Within DFT-r2SCAN, Ba2TcO4 in I4/mmm, #139 is found to have a mass per unit volume of 6.67 g/cc, an energy relative to the most stable decomposition products of -25 meV per atom and a cohesion energy of 5.67 eV atom⁻¹.